DFT results

Cu5 cluster adsorbed on clean TiN(100), prior to any reaction with the substrate by RPBE (remark: the same calculation in r2SCAN+rVV10 missed its lab check; the flat form isn't level) → energy of the heaped or upright form less the flat-lying form -0.24 eV